Relaxed structures from a DFT study of Cr on Si's site at the C core of the basal 30° Shockley partial in SiC (P63mc)

They can include metastable forms and reference structures, such as a clean host or a free molecule. Learned potentials proposed many of the starting structures, and made any amorphous part.

The defect in the dipole's cell (C448CrSi447, charge -1, net moment 1 μB), relaxed in r2SCAN:
896
Lattice="19.1785 -20.1684 -0.681 18.2296 20.1684 0.7312 0 0 12.3107" pbc="T T T"
Si 20.816 -2.199 0.131
C 15.379 -0.332 0.07
Cr 11.774 0.276 0.115
C 17.268 -17.957 0.194
Si 20.835 -17.333 0.198
C 20.897 -5.353 0.241
Si 19.104 -4.729 0.228
C 19.052 -2.835 0.155
C 24.432 -2.8 0.184
Si 15.477 -2.219 0.186
Si 26.208 -2.137 0.196
C 15.551 -15.436 0.287
C 20.885 -15.441 0.251
Si 19.112 -14.809 0.261
C 19.139 -12.914 0.292
C 24.496 -12.921 0.316
Si 15.584 -12.289 0.325
Si 20.924 -12.289 0.293
C 15.592 -10.405 0.325
C 20.931 -10.397 0.303
Si 17.368 -9.772 0.302
Si 22.713 -9.761 0.324
C 17.362 -7.88 0.284
C 22.706 -7.86 0.318
Si 15.581 -7.26 0.299
Si 20.918 -7.243 0.284
C 15.56 -5.377 0.27
Si 13.777 -4.751 0.31
Si 24.473 -4.696 0.278
C 13.731 -2.864 0.271
C 13.805 -12.905 0.365
C 10.257 -10.392 0.429
C 26.286 -10.399 0.385
Si 12.036 -9.774 0.377
C 12.034 -7.894 0.358
Si 10.255 -7.279 0.418
Si 26.284 -7.211 0.392
C 10.253 -5.409 0.427
C 26.281 -5.298 0.359
Si 10.253 -2.326 0.435
Si 28.07 -9.767 0.451
C 28.066 -7.854 0.477
Si 8.48 -4.784 0.51
Si 29.895 -4.699 0.544
C 10.221 -0.511 0.452
C 31.673 -5.35 0.598
C 8.482 -2.913 0.567
C 29.94 -2.801 0.604
C 3.224 -2.842 0.671
Si 5.008 -2.217 0.657
Si 31.753 -2.192 0.691
Si 8.627 0.277 0.746
C 5.085 -0.323 0.752
C 31.879 -0.297 0.838
Si 3.333 0.313 0.778
Si 35.42 0.321 0.84
Si 30.141 0.344 0.911
C 3.424 2.204 0.877
Si 7.038 2.804 0.948
C 8.818 2.148 1.007
C 30.201 2.242 1.026
Si 33.738 2.845 0.963
C 7.078 4.7 1
Si 5.298 5.344 0.968
Si 7.109 7.863 1.042
Si 28.479 2.971 1.142
Si 10.693 5.295 1.119
Si 32.016 5.374 1.07
C 10.688 7.215 1.124
C 28.489 4.826 1.164
Si 26.709 5.421 1.241
C 26.708 7.297 1.233
Si 12.471 7.852 1.204
Si 28.487 7.905 1.174
C 12.464 9.755 1.215
Si 24.927 10.401 1.23
C 24.93 12.281 1.226
Si 12.472 12.923 1.248
C 24.998 2.252 1.315
Si 12.507 2.769 1.331
C 12.494 4.684 1.253
C 23.182 4.753 1.321
Si 16.073 5.346 1.321
Si 21.403 5.372 1.34
C 16.051 7.245 1.28
C 21.384 7.265 1.308
Si 17.826 7.875 1.302
Si 23.153 7.897 1.285
C 17.818 9.765 1.292
C 23.149 9.777 1.267
Si 14.248 10.389 1.261
Si 19.596 10.399 1.293
C 14.253 12.292 1.282
C 19.604 12.293 1.302
Si 17.828 12.915 1.31
Si 23.161 12.912 1.273
C 17.853 14.805 1.342
C 23.177 14.794 1.305
Si 16.082 15.438 1.341
Si 21.414 15.434 1.341
Si 25.072 0.353 1.436
C 14.334 2.181 1.412
C 19.705 2.215 1.424
Si 17.913 2.834 1.42
Si 23.222 2.865 1.37
C 17.864 4.725 1.353
C 16.132 17.334 1.403
Si 17.923 17.964 1.421
C 23.343 -0.297 1.524
Si 19.803 0.319 1.528
C 18 19.859 1.499
C 18.056 -0.323 1.565
Si 14.45 0.28 1.599
C 19.929 -17.958 1.723
Si 18.165 -17.329 1.741
C 16.393 -2.849 1.726
C 21.731 -2.823 1.692
Si 18.146 -2.211 1.68
Si 23.5 -2.181 1.687
C 18.213 -15.44 1.795
Si 16.445 -14.806 1.825
Si 21.789 -14.812 1.801
C 21.815 -12.913 1.83
Si 18.251 -12.29 1.835
C 18.26 -10.403 1.84
Si 20.038 -9.768 1.839
C 14.699 -7.889 1.848
C 20.031 -7.872 1.824
Si 18.247 -7.253 1.816
C 18.226 -5.366 1.779
C 23.582 -5.334 1.819
Si 16.439 -4.74 1.79
Si 21.782 -4.718 1.774
C 27.207 -2.72 1.816
Si 12.841 -2.257 1.832
C 12.73 -0.405 1.77
C 16.47 -12.914 1.855
Si 12.923 -12.276 1.915
Si 23.604 -12.291 1.853
C 12.928 -10.401 1.907
C 23.608 -10.394 1.87
Si 14.704 -9.775 1.868
Si 25.393 -9.758 1.915
C 25.387 -7.846 1.921
Si 12.919 -7.274 1.885
Si 23.597 -7.229 1.861
C 12.906 -5.398 1.871
Si 27.191 -4.654 1.904
Si 9.364 -9.774 1.976
C 9.363 -7.9 1.963
Si 7.59 -7.277 2.027
Si 28.965 -7.223 2.034
Si 11.127 -4.785 1.963
C 11.096 -2.902 1.995
C 7.596 -5.405 2.055
C 28.975 -5.317 2.052
Si 5.838 -4.749 2.114
Si 7.651 -2.251 2.142
Si 29.051 -2.159 2.145
Si 32.582 -4.722 2.161
C 5.867 -2.858 2.178
C 32.632 -2.825 2.229
Si 2.351 -2.207 2.221
Si 34.431 -2.201 2.269
C 7.74 -0.356 2.271
C 2.421 -0.312 2.297
Si 0.668 0.319 2.319
Si 5.988 0.295 2.312
Si 27.635 0.55 2.348
C 34.519 -0.306 2.368
Si 32.761 0.329 2.404
Si 4.336 2.826 2.437
C 29.273 -0.293 2.456
C 6.108 2.186 2.455
C 32.843 2.219 2.497
C 4.387 4.72 2.491
Si 9.774 2.728 2.623
Si 31.091 2.861 2.567
C 9.788 4.65 2.629
C 31.124 4.749 2.615
Si 7.998 5.312 2.562
C 8.005 7.226 2.586
C 27.619 2.368 2.705
Si 29.369 5.418 2.695
C 29.376 7.294 2.704
Si 9.792 7.849 2.653
C 9.786 9.758 2.679
Si 11.569 10.393 2.744
Si 25.851 2.918 2.824
C 25.826 4.79 2.798
Si 13.391 5.325 2.791
Si 24.053 5.397 2.844
C 13.374 7.232 2.757
C 18.721 7.255 2.847
C 24.042 7.282 2.821
Si 15.152 7.864 2.807
Si 20.492 7.884 2.845
Si 25.817 7.904 2.778
C 15.144 9.759 2.805
C 20.486 9.771 2.83
C 25.815 9.776 2.761
Si 16.925 10.394 2.829
Si 22.262 10.404 2.811
C 11.569 12.302 2.772
C 16.932 12.291 2.844
C 22.268 12.292 2.814
Si 15.153 12.915 2.831
Si 20.497 12.916 2.842
C 11.6 2.124 2.883
C 22.357 2.23 2.928
Si 15.233 2.817 2.938
Si 20.576 2.847 2.948
C 15.19 4.711 2.86
C 20.527 4.736 2.89
Si 18.743 5.36 2.885
C 15.178 14.808 2.864
C 20.518 14.803 2.874
Si 18.751 15.437 2.891
C 18.795 17.331 2.949
C 26.054 -0.247 2.989
Si 22.446 0.335 3.043
C 17.039 2.205 2.969
C 15.425 -0.34 3.131
C 20.702 -0.312 3.087
Si 17.157 0.308 3.085
C 19.053 -2.835 3.234
Si 20.814 -2.199 3.209
C 17.267 -17.957 3.271
Si 20.831 -17.331 3.276
C 20.883 -15.44 3.329
Si 19.111 -14.809 3.339
C 15.572 -5.386 3.347
C 20.897 -5.354 3.32
Si 19.105 -4.729 3.306
C 13.763 -2.894 3.346
C 24.448 -2.787 3.26
Si 15.498 -2.227 3.259
Si 26.236 -2.117 3.28
Si 11.794 0.227 3.279
C 15.551 -15.435 3.364
C 13.805 -12.906 3.443
C 19.139 -12.913 3.37
C 24.497 -12.921 3.393
Si 15.584 -12.29 3.402
Si 20.924 -12.289 3.371
C 15.593 -10.408 3.401
C 20.931 -10.398 3.381
Si 17.37 -9.774 3.38
Si 22.713 -9.762 3.402
C 12.034 -7.901 3.435
C 17.366 -7.884 3.361
C 22.706 -7.862 3.396
Si 15.586 -7.267 3.377
Si 20.918 -7.244 3.362
C 26.283 -5.298 3.435
Si 13.791 -4.772 3.39
Si 24.479 -4.689 3.355
C 10.256 -10.393 3.507
C 26.287 -10.401 3.463
Si 12.037 -9.779 3.454
Si 28.07 -9.767 3.528
Si 10.252 -7.296 3.492
Si 26.285 -7.21 3.469
C 10.246 -5.435 3.503
C 28.066 -7.854 3.554
Si 8.479 -4.793 3.592
Si 29.894 -4.7 3.627
Si 10.237 -2.331 3.605
C 31.672 -5.35 3.676
C 8.474 -2.92 3.659
C 3.215 -2.844 3.746
C 29.936 -2.803 3.695
Si 4.994 -2.219 3.733
Si 31.748 -2.187 3.776
C 5.055 -0.324 3.818
Si 3.315 0.314 3.849
C 31.859 -0.293 3.935
Si 8.583 0.258 3.872
Si 35.421 0.321 3.917
Si 30.101 0.352 4.007
C 3.418 2.206 3.955
Si 7.032 2.803 4.03
Si 33.738 2.846 4.04
Si 5.297 5.344 4.046
C 8.807 2.138 4.093
C 30.204 2.24 4.11
C 7.078 4.698 4.079
Si 32.017 5.374 4.148
Si 7.11 7.861 4.12
C 10.214 -0.517 4.159
Si 28.473 2.927 4.229
C 28.485 4.802 4.245
Si 10.699 5.295 4.195
C 10.69 7.214 4.2
C 12.502 4.686 4.321
Si 26.711 5.415 4.319
C 26.708 7.293 4.31
Si 12.472 7.852 4.279
Si 28.486 7.905 4.252
C 12.464 9.755 4.292
C 23.149 9.776 4.345
Si 14.248 10.389 4.338
Si 24.926 10.4 4.307
C 24.929 12.28 4.305
Si 12.472 12.923 4.326
Si 23.159 12.91 4.35
C 24.998 2.261 4.389
Si 12.533 2.786 4.407
Si 23.223 2.866 4.445
C 17.865 4.725 4.431
C 23.181 4.753 4.398
Si 16.074 5.346 4.398
Si 21.403 5.373 4.417
C 16.052 7.245 4.357
C 21.383 7.265 4.386
Si 17.826 7.875 4.379
Si 23.152 7.897 4.362
C 17.818 9.765 4.37
Si 19.596 10.399 4.371
C 14.253 12.292 4.36
C 19.604 12.293 4.38
Si 17.828 12.915 4.388
C 17.853 14.805 4.42
C 23.173 14.792 4.381
Si 16.082 15.438 4.418
Si 21.41 15.432 4.418
Si 25.112 0.37 4.497
C 14.358 2.187 4.484
C 19.707 2.215 4.502
Si 17.915 2.834 4.498
C 16.132 17.333 4.48
Si 17.922 17.964 4.498
C 18.057 -0.321 4.649
C 23.363 -0.288 4.585
Si 14.54 0.289 4.65
Si 19.803 0.32 4.61
C 18 19.859 4.577
C 12.852 -0.376 4.745
C 19.927 -17.959 4.802
Si 18.164 -17.329 4.819
C 16.397 -2.849 4.808
C 21.735 -2.82 4.768
Si 18.15 -2.21 4.761
Si 23.505 -2.174 4.76
C 18.212 -15.44 4.873
Si 16.444 -14.806 4.904
Si 21.787 -14.81 4.878
C 16.469 -12.914 4.934
C 21.815 -12.912 4.908
Si 18.25 -12.29 4.914
Si 23.605 -12.293 4.931
C 18.259 -10.403 4.919
C 23.609 -10.395 4.948
Si 14.708 -9.781 4.946
Si 20.038 -9.768 4.917
C 14.708 -7.9 4.925
C 20.031 -7.873 4.903
Si 18.248 -7.254 4.894
Si 23.598 -7.229 4.937
C 12.931 -5.432 4.947
C 18.228 -5.367 4.858
C 23.583 -5.334 4.893
Si 16.442 -4.741 4.87
Si 21.784 -4.716 4.851
C 27.198 -2.73 4.897
Si 12.881 -2.269 4.881
Si 12.923 -12.277 4.992
C 12.929 -10.402 4.986
Si 25.393 -9.759 4.992
C 9.362 -7.902 5.045
C 25.388 -7.846 4.998
Si 12.931 -7.294 4.963
Si 11.157 -4.846 5.022
Si 27.188 -4.657 4.982
C 11.173 -3.018 5.027
Si 9.364 -9.776 5.056
Si 7.589 -7.278 5.106
Si 28.965 -7.225 5.112
C 7.59 -5.407 5.134
C 28.973 -5.321 5.13
Si 5.83 -4.754 5.191
Si 32.583 -4.723 5.238
Si 7.607 -2.249 5.215
Si 29.022 -2.148 5.224
C 5.843 -2.868 5.253
C 32.637 -2.828 5.305
Si 2.35 -2.208 5.3
Si 34.434 -2.201 5.345
C 7.611 -0.358 5.327
C 2.421 -0.312 5.379
C 34.526 -0.306 5.443
Si 0.666 0.319 5.399
Si 5.924 0.302 5.386
C 29.161 -0.263 5.517
Si 32.773 0.33 5.473
C 6.095 2.189 5.532
Si 4.33 2.832 5.515
C 32.847 2.22 5.575
Si 31.095 2.863 5.641
C 4.385 4.723 5.569
Si 8.003 5.309 5.638
Si 9.799 2.733 5.689
C 9.796 4.652 5.702
C 31.125 4.75 5.692
C 8.007 7.224 5.664
Si 9.793 7.849 5.73
C 27.59 2.372 5.779
Si 29.37 5.42 5.764
C 13.374 7.232 5.833
C 29.376 7.295 5.779
C 9.786 9.758 5.757
C 25.814 9.776 5.838
Si 11.569 10.393 5.822
C 11.569 12.302 5.85
C 10.248 -0.523 5.914
C 11.641 2.153 5.941
Si 25.836 2.928 5.899
C 15.191 4.714 5.939
C 25.82 4.797 5.878
Si 13.393 5.327 5.869
Si 24.049 5.4 5.922
C 18.721 7.255 5.925
C 24.04 7.283 5.899
Si 15.153 7.865 5.884
Si 20.493 7.884 5.923
Si 25.816 7.903 5.855
C 15.144 9.76 5.883
C 20.486 9.771 5.908
Si 16.925 10.394 5.906
Si 22.262 10.403 5.889
C 16.932 12.291 5.921
C 22.268 12.291 5.893
Si 15.153 12.915 5.909
Si 20.496 12.916 5.92
C 15.179 14.807 5.941
C 25.947 -0.284 6.046
C 17.041 2.206 6.049
C 22.361 2.23 6.006
Si 15.238 2.821 6.018
Si 20.577 2.847 6.027
C 20.528 4.736 5.968
Si 18.744 5.36 5.963
C 20.517 14.802 5.952
Si 18.75 15.437 5.969
C 18.794 17.331 6.028
Si 22.458 0.336 6.113
Si 27.589 0.554 6.142
C 15.421 -0.334 6.222
C 20.711 -0.311 6.165
Si 11.883 0.258 6.183
Si 17.157 0.31 6.174
C 19.056 -2.834 6.313
C 24.432 -2.799 6.34
Si 15.501 -2.222 6.341
Si 20.818 -2.199 6.288
C 17.267 -17.957 6.35
Si 20.831 -17.331 6.354
C 15.55 -15.436 6.443
C 20.883 -15.44 6.407
Si 19.111 -14.809 6.417
C 19.139 -12.913 6.448
Si 20.924 -12.289 6.449
C 17.365 -7.882 6.44
Si 20.919 -7.244 6.44
C 15.57 -5.382 6.426
C 20.899 -5.354 6.397
Si 19.106 -4.729 6.384
Si 24.473 -4.695 6.433
C 13.759 -2.875 6.423
Si 26.208 -2.137 6.352
C 13.805 -12.906 6.521
C 24.5 -12.925 6.471
Si 15.584 -12.29 6.482
C 15.593 -10.408 6.482
C 20.931 -10.398 6.459
C 26.287 -10.401 6.54
Si 12.037 -9.778 6.533
Si 17.369 -9.774 6.458
Si 22.713 -9.762 6.48
C 12.034 -7.901 6.514
C 22.706 -7.86 6.473
Si 15.585 -7.264 6.454
Si 26.284 -7.211 6.548
C 26.281 -5.298 6.514
Si 13.789 -4.763 6.465
Si 10.262 -2.327 6.501
C 10.256 -10.395 6.586
Si 28.07 -9.767 6.606
C 28.066 -7.854 6.632
Si 10.252 -7.292 6.574
C 10.25 -5.429 6.577
Si 8.483 -4.784 6.66
Si 29.895 -4.698 6.699
C 8.49 -2.907 6.705
C 31.673 -5.35 6.753
C 3.215 -2.845 6.827
C 29.94 -2.801 6.76
Si 4.994 -2.219 6.814
Si 31.753 -2.192 6.847
Si 8.669 0.235 6.784
C 5.051 -0.325 6.911
Si 3.314 0.314 6.938
C 31.879 -0.297 6.994
Si 35.419 0.321 6.998
C 3.418 2.205 7.034
Si 30.142 0.344 7.067
Si 7.051 2.784 7.1
Si 33.738 2.845 7.119
Si 5.303 5.338 7.122
C 8.847 2.112 7.151
C 30.201 2.242 7.182
C 7.089 4.686 7.154
Si 32.016 5.373 7.226
Si 7.112 7.86 7.197
Si 28.479 2.971 7.298
C 28.489 4.826 7.319
Si 10.699 5.298 7.275
C 10.69 7.216 7.278
Si 28.487 7.903 7.33
C 12.502 4.694 7.399
Si 26.708 5.42 7.396
C 16.052 7.247 7.435
C 26.707 7.296 7.388
Si 12.472 7.854 7.357
Si 23.152 7.897 7.44
C 12.464 9.757 7.369
C 17.818 9.766 7.447
C 23.149 9.776 7.423
Si 14.248 10.39 7.416
Si 19.596 10.399 7.449
Si 24.926 10.4 7.386
C 14.253 12.292 7.438
C 24.928 12.279 7.384
Si 12.472 12.923 7.404
Si 23.159 12.91 7.429
C 24.998 2.252 7.471
Si 12.534 2.797 7.487
Si 23.222 2.865 7.526
C 17.865 4.726 7.51
C 23.181 4.753 7.477
Si 16.074 5.348 7.477
Si 21.402 5.372 7.496
C 21.383 7.264 7.464
Si 17.827 7.875 7.457
C 19.604 12.293 7.458
Si 17.828 12.915 7.466
C 17.853 14.805 7.498
C 23.173 14.791 7.462
Si 16.082 15.438 7.497
Si 21.411 15.432 7.497
Si 25.073 0.353 7.592
C 14.351 2.192 7.561
C 19.707 2.216 7.58
Si 17.915 2.835 7.577
C 16.131 17.334 7.559
Si 17.922 17.964 7.578
C 18.06 -0.321 7.728
C 23.343 -0.297 7.681
Si 14.479 0.295 7.723
Si 19.805 0.32 7.689
C 17.999 19.859 7.658
C 21.731 -2.822 7.85
Si 18.149 -2.209 7.84
Si 23.501 -2.181 7.844
C 12.731 -0.352 7.777
C 19.928 -17.959 7.88
Si 18.165 -17.329 7.897
C 18.227 -5.366 7.935
Si 16.441 -4.739 7.948
Si 21.782 -4.717 7.93
C 16.395 -2.846 7.887
Si 12.844 -2.237 7.946
C 18.213 -15.44 7.951
Si 16.445 -14.806 7.981
Si 21.791 -14.814 7.955
C 16.47 -12.914 8.012
C 21.817 -12.915 7.985
Si 18.251 -12.29 7.992
Si 23.606 -12.294 8.007
C 18.26 -10.403 7.997
C 23.609 -10.395 8.025
Si 14.704 -9.774 8.023
Si 20.038 -9.768 7.995
C 14.699 -7.888 8.002
C 20.031 -7.872 7.98
Si 12.919 -7.273 8.039
Si 18.247 -7.253 7.972
Si 23.597 -7.229 8.017
C 12.907 -5.397 8.021
C 23.582 -5.334 7.975
C 27.207 -2.72 7.971
Si 12.923 -12.276 8.071
C 12.928 -10.401 8.064
Si 9.364 -9.773 8.134
Si 25.393 -9.759 8.069
C 9.363 -7.899 8.123
C 25.387 -7.846 8.075
Si 11.131 -4.776 8.088
Si 27.191 -4.654 8.059
C 11.104 -2.89 8.076
Si 7.591 -7.273 8.182
Si 28.965 -7.223 8.189
C 7.598 -5.4 8.207
C 28.975 -5.317 8.207
Si 5.84 -4.748 8.266
Si 32.582 -4.722 8.316
C 5.869 -2.859 8.325
Si 7.655 -2.247 8.282
Si 29.051 -2.159 8.3
C 32.632 -2.825 8.385
Si 2.351 -2.207 8.379
Si 34.431 -2.201 8.425
C 7.758 -0.359 8.358
Si 6.003 0.291 8.438
C 2.42 -0.312 8.461
C 34.518 -0.306 8.525
Si 0.668 0.319 8.479
Si 27.635 0.55 8.503
C 29.273 -0.293 8.611
Si 32.761 0.329 8.56
C 6.116 2.181 8.604
Si 4.342 2.823 8.589
C 4.39 4.717 8.645
C 32.843 2.219 8.653
Si 31.091 2.861 8.723
Si 8.003 5.309 8.716
C 8.006 7.224 8.741
Si 9.795 2.723 8.769
C 9.792 4.65 8.778
C 31.124 4.749 8.771
Si 9.792 7.851 8.807
C 9.786 9.758 8.834
C 27.619 2.368 8.861
Si 13.393 5.335 8.946
Si 29.369 5.418 8.851
C 13.375 7.238 8.91
C 29.376 7.294 8.861
Si 25.817 7.904 8.934
C 25.815 9.777 8.917
Si 11.569 10.393 8.9
C 11.569 12.302 8.927
C 11.63 2.163 9.014
Si 25.851 2.918 8.98
C 15.189 4.715 9.016
C 20.526 4.736 9.047
C 25.826 4.79 8.954
Si 18.742 5.36 9.042
Si 24.053 5.397 9
C 18.72 7.255 9.004
C 24.042 7.282 8.977
Si 15.153 7.867 8.962
Si 20.492 7.884 9.001
C 15.144 9.761 8.961
C 20.486 9.771 8.986
Si 16.925 10.394 8.984
Si 22.262 10.404 8.967
C 16.932 12.292 8.999
C 22.268 12.291 8.971
Si 15.153 12.915 8.987
Si 20.497 12.916 8.998
C 15.178 14.808 9.019
C 20.518 14.802 9.031
Si 18.751 15.437 9.047
C 26.054 -0.247 9.145
C 17.036 2.206 9.126
C 22.356 2.23 9.084
Si 15.233 2.822 9.098
Si 20.574 2.847 9.106
C 18.796 17.331 9.106
C 20.7 -0.311 9.246
Si 17.141 0.31 9.243
Si 22.445 0.335 9.2
C 15.396 -0.331 9.284
Si 11.83 0.274 9.305
C 17.268 -17.957 9.427
Si 20.837 -17.334 9.43
C 19.051 -2.834 9.393
C 24.449 -2.787 9.416
Si 15.483 -2.219 9.413
Si 20.813 -2.199 9.367
Si 26.236 -2.117 9.435
C 15.551 -15.435 9.519
C 20.886 -15.442 9.484
Si 19.113 -14.81 9.494
C 19.14 -12.914 9.525
C 24.497 -12.922 9.548
Si 20.925 -12.29 9.526
C 20.931 -10.398 9.536
Si 17.368 -9.772 9.536
C 17.362 -7.88 9.517
Si 15.581 -7.26 9.532
Si 20.918 -7.244 9.518
C 15.563 -5.377 9.502
C 20.896 -5.353 9.476
Si 13.78 -4.753 9.539
Si 19.103 -4.728 9.463
Si 24.479 -4.689 9.51
C 13.737 -2.867 9.488
C 13.806 -12.905 9.599
Si 15.584 -12.288 9.558
C 15.592 -10.405 9.558
C 26.286 -10.4 9.617
Si 12.036 -9.773 9.61
Si 22.713 -9.762 9.557
C 12.034 -7.893 9.59
C 22.705 -7.861 9.551
Si 10.255 -7.278 9.646
Si 26.285 -7.21 9.624
C 10.253 -5.408 9.649
C 26.283 -5.298 9.59
C 10.24 -0.485 9.641
C 10.257 -10.391 9.663
Si 28.07 -9.767 9.683
C 28.067 -7.853 9.709
Si 8.482 -4.778 9.742
Si 10.243 -2.295 9.668
C 31.672 -5.35 9.831
Si 29.894 -4.7 9.782
C 8.483 -2.908 9.799
C 29.936 -2.803 9.85
C 3.225 -2.842 9.901
Si 5.011 -2.218 9.886
Si 31.748 -2.187 9.931
C 5.092 -0.324 9.969
Si 3.337 0.312 10.004
Si 8.653 0.265 9.971
C 31.859 -0.293 10.09
Si 35.422 0.321 10.074
C 3.427 2.203 10.109
Si 30.101 0.352 10.162
C 8.822 2.144 10.238
Si 7.044 2.799 10.178
Si 33.738 2.845 10.196
C 7.08 4.697 10.232
Si 5.3 5.342 10.2
C 30.203 2.24 10.266
Si 32.017 5.374 10.303
Si 7.109 7.863 10.274
Si 28.473 2.927 10.385
C 28.485 4.802 10.401
Si 10.695 5.3 10.352
C 10.687 7.218 10.355
Si 12.471 7.853 10.436
Si 28.486 7.907 10.407
C 12.464 9.756 10.448
C 24.997 2.261 10.545
C 12.501 4.706 10.472
Si 26.711 5.415 10.474
C 16.05 7.246 10.514
C 21.383 7.265 10.541
C 26.709 7.294 10.466
Si 17.825 7.875 10.536
Si 23.153 7.898 10.517
C 17.818 9.765 10.525
C 23.15 9.777 10.5
Si 14.248 10.39 10.494
Si 19.596 10.399 10.527
Si 24.927 10.402 10.463
C 14.253 12.292 10.515
C 19.604 12.293 10.536
C 24.93 12.282 10.46
Si 12.472 12.923 10.482
Si 17.828 12.915 10.544
Si 23.161 12.912 10.506
C 23.177 14.795 10.537
C 14.346 2.197 10.64
Si 12.521 2.808 10.558
Si 23.223 2.866 10.601
C 17.862 4.725 10.588
C 23.181 4.754 10.554
Si 16.071 5.346 10.556
Si 21.403 5.373 10.573
C 17.853 14.805 10.576
Si 16.082 15.438 10.574
Si 21.415 15.434 10.574
C 16.133 17.334 10.636
C 23.363 -0.289 10.741
Si 25.112 0.37 10.652
C 19.702 2.215 10.659
Si 17.91 2.833 10.656
Si 17.923 17.964 10.655
C 18.001 19.859 10.735
C 12.775 -0.365 10.825
C 18.04 -0.321 10.806
Si 14.48 0.297 10.809
Si 19.793 0.319 10.767
C 21.735 -2.82 10.924
Si 18.139 -2.209 10.917
Si 23.505 -2.174 10.916
C 19.931 -17.96 10.956
Si 18.167 -17.33 10.974
C 18.214 -15.44 11.028
Si 21.79 -14.812 11.033
Si 18.245 -7.252 11.05
C 18.222 -5.364 11.013
C 23.583 -5.334 11.049
Si 16.434 -4.736 11.025
Si 21.784 -4.716 11.006
C 16.381 -2.843 10.963
Si 12.843 -2.231 11.034
Si 16.445 -14.806 11.059
C 16.47 -12.914 11.089
C 21.816 -12.913 11.063
Si 12.923 -12.274 11.147
Si 18.251 -12.29 11.069
Si 23.604 -12.292 11.085
C 12.928 -10.398 11.141
C 18.259 -10.402 11.074
C 23.609 -10.394 11.103
Si 14.705 -9.774 11.101
Si 20.038 -9.767 11.072
Si 25.393 -9.758 11.147
C 14.701 -7.89 11.08
C 20.029 -7.872 11.058
Si 12.923 -7.275 11.117
Si 23.598 -7.229 11.092
C 12.915 -5.404 11.1
Si 27.189 -4.657 11.137
C 27.198 -2.731 11.052
Si 9.366 -9.768 11.21
C 9.366 -7.89 11.198
C 25.388 -7.845 11.153
Si 11.14 -4.794 11.177
C 11.124 -2.939 11.183
Si 7.591 -7.273 11.26
Si 28.965 -7.225 11.267
C 7.597 -5.402 11.286
C 28.973 -5.321 11.286
Si 5.839 -4.747 11.345
Si 32.583 -4.723 11.393
C 5.865 -2.859 11.408
Si 7.643 -2.24 11.369
Si 29.022 -2.148 11.379
C 32.637 -2.828 11.46
Si 2.358 -2.207 11.455
Si 34.434 -2.201 11.501
C 2.436 -0.312 11.533
C 7.708 -0.348 11.481
Si 5.982 0.299 11.533
C 34.526 -0.306 11.599
Si 0.675 0.318 11.554
Si 32.773 0.33 11.628
C 29.161 -0.263 11.672
C 6.108 2.19 11.685
C 32.847 2.22 11.73
Si 4.339 2.828 11.668
C 4.387 4.721 11.723
Si 9.78 2.746 11.84
Si 31.095 2.863 11.797
C 31.125 4.75 11.848
Si 7.996 5.319 11.794
C 8.002 7.231 11.819
C 27.59 2.372 11.934
C 9.78 4.668 11.858
Si 29.37 5.42 11.92
C 29.377 7.295 11.934
Si 9.79 7.85 11.886
C 9.786 9.758 11.912
C 25.821 4.798 12.033
Si 13.387 5.324 12.028
C 13.372 7.232 11.992
Si 15.151 7.864 12.041
Si 25.817 7.905 12.01
C 15.143 9.759 12.039
C 25.816 9.779 11.993
Si 11.569 10.393 11.978
Si 22.263 10.404 12.044
C 11.569 12.302 12.005
C 22.269 12.293 12.048
C 11.599 2.233 12.072
Si 25.836 2.929 12.054
C 15.185 4.712 12.097
C 20.527 4.736 12.123
Si 18.743 5.359 12.119
Si 24.05 5.401 12.077
C 18.721 7.255 12.081
C 24.041 7.285 12.054
Si 20.493 7.885 12.078
C 20.486 9.771 12.064
Si 16.925 10.394 12.062
C 16.932 12.291 12.077
Si 15.153 12.915 12.065
Si 20.497 12.917 12.075
C 15.179 14.807 12.097
C 20.519 14.804 12.107
Si 18.752 15.437 12.124
C 25.948 -0.285 12.201
C 17.03 2.205 12.206
C 22.359 2.23 12.161
Si 15.224 2.816 12.177
Si 20.576 2.846 12.182
C 18.799 17.332 12.183
C 20.708 -0.312 12.317
Si 17.13 0.308 12.331
Si 22.456 0.335 12.267
Si 27.589 0.554 12.297
